Simulation summary

Al3NAs2 [P-3m1]; PET-OMAD-S (machine-learned potential) (remark: doubtful: the cell is unstable against strain in DFT); stiffness matrix element C11 102.9 GPa; stiffness matrix element C12 162.4 GPa; stiffness matrix element C13 78.91 GPa; stiffness matrix element C33 210.5 GPa; stiffness matrix element C44 58.08 GPa